Calculated properties

compound & symmetry & functional & result \\
\hline
Bi4Se5 & R-3m, No. 166 & r2SCAN+rVV10 & V/N 29.6 Å3/atom \\
CoSbO3 & Pc, No. 7 & r2SCAN+U+rVV10 & magnetic moment 0.00 μB per atom \\